[r2SCAN on HSE06 geometries] InGaZnO4 (P2/m), Hf on In's site next to interstitial O, Ga and Zn ordered in rows, charge 0, spin 1/2, on the In site with 6 O at a mean 2.19 Å, about Cs symmetry, nucleus: Ga with 5 O at 1.87 to 2.16 Å, 4.45 Å from the atom with the most spin, mean of 2 alike (remark: this charge is never the stable one): ⁶⁹Ga quadrupole coupling constant = 10.2 MHz, net spin within the atom's Voronoi cell = 0.000 electrons
[r2SCAN+rVV10] amorphous SiO2 with 4.1 OH per nm², B atom (bonded to 3 O of the surface) of the adsorbed product of the step O-H* + (O)2BCl* → (O)3B* + HCl (earlier: BCl3 binds at O-H and loses Cl as HCl, then the grafted group loses Cl as HCl to another O-H), coverage 0.69 per nm² (remark: one small patch, and a learned potential made the glass; the surface is metastable, as it has a lower form; the product may have lower forms): length of the shortest bond from boron to surface oxygen = 1.35 Å, longest adsorbate–surface B–O bond = 1.41 Å, perpendicular height above the outermost heavy atom of the adsorbate-free substrate = -0.6 Å
[HSE06] monoclinic HfO2 (P21/c), P on O's site, threefold O site, charge +5, P relaxed off the site, like an interstitial beside a vacancy: shortest P–O distance among the neighbors of P and of its initial site = 1.56 Å, radial force constant for the shortest P–O contact (counting O atoms neighbouring P or its unrelaxed site) = 29.9 eV/Å², interatomic distance from P to its 2nd nearest O among the neighbours of P and of its original site = 1.58 Å, k_stretch(P–O) for the 2nd nearest O neighbouring P or its starting site = 28.1 eV/Å², P–O distance for the 3rd nearest O atom among the neighbors of P and of its initial site = 1.62 Å, radial force constant for the 3rd shortest P–O contact (counting O atoms neighbouring P or its unrelaxed site) = 21.4 eV/Å²
[r2SCAN+rVV10] NH3 adsorbed on bare Ru(0001), coverage 0.99 per nm², intact: shortest N_ads–Ru_surf bond distance = 2.20 Å, largest change in N-H bond length on adsorption = 0.003 Å